Simulation summary

1. isolated Si adatom on Ir(110): PBEsol closest Ir separation at the energetically most favourable adsorption site 2.38 angstrom, height above the topmost atom of the clean surface at the most stable adsorption site 1.09 angstrom, Bader charge at the most stable site 0.71 e, absolute Hirshfeld spin moment of the adatom at its most stable site 0.00 μ_B